- ordered CdS₀.₄Se₀.₆ (space group R-3m): DFT-r2SCAN (remark: without LO-TO splitting) ω_max(Γ) 262 1/cm
- MnNi₃S₄ (space group P-43m): DFT-r2SCAN (remark: without LO-TO splitting) ω_max(Γ) 434 1/cm
- eta-AuSn₄ (space group Ccce), biaxial ε_∥ = -0.8%, (001) plane: DFT-PBEsol (remark: without LO-TO splitting) ω_max(Γ) 143 1/cm
- BaScGeF (space group P4/nmm): SevenNet-0 (machine-learned potential) (remark: without LO-TO splitting) ω_max(Γ) 247 1/cm
- Mg₂Hg₂S₃Se (space group R3m), biaxial ε_∥ = -2%, (11-20) plane: DFT-r2SCAN (remark: without LO-TO splitting) ω_max(Γ) 370 1/cm
- Ga₃B₂P₃Sb₂ (space group R3m), biaxial ε_∥ = -0.5%, (0001) plane: PET-OMAD-S (machine-learned potential) (remark: without LO-TO splitting) ω_max(Γ) 691 1/cm
- CaZnSi2N4 (space group I-4): PET-OMAD-S+D3(BJ) (machine-learned potential) (remark: without LO-TO splitting) ω_max(Γ) 895 1/cm
- Nb₃B₄ (space group Immm): HSE12s (remark: without LO-TO splitting) ω_max(Γ) 777 1/cm
- Rh2Ni2Mg3In (space group Fmmm), -3% biaxial strain in the (100) plane: PET-MAD-S 1.6 (machine-learned potential) (remark: without LO-TO splitting) ω_max(Γ) 362 1/cm
- Na₂SrPbBr₆ (space group R3): PET-OMAD-S (machine-learned potential) (remark: without LO-TO splitting) ω_max(Γ) 151 1/cm
- Ti₃Fe (space group Immm): DFT-r2SCAN (remark: without LO-TO splitting) ω_max(Γ) 288 1/cm
- NaAg₂InCl₆ (space group R3), biaxial ε_∥ = -4.5%, (0001) plane: r²SCAN+D3(BJ) (remark: without LO-TO splitting) ω_max(Γ) 285 1/cm
- BaMgO₂ (space group P4/nmm): rigid-ion Morse (force field) (remark: without LO-TO splitting) ω_max(Γ) 614 1/cm
- Al2PSb (space group R-3m): PET-OMAD-S (machine-learned potential) (remark: without LO-TO splitting) ω_max(Γ) 310 1/cm
- Pb₂CaBiBr₂Cl (space group P4/mmm): PET-OMAD-S (machine-learned potential) (remark: without LO-TO splitting) ω_max(Γ) 197 1/cm
- YCuPb₅ (space group P4/mmm): DFT-HSE06 (remark: without LO-TO splitting) ω_max(Γ) 118 1/cm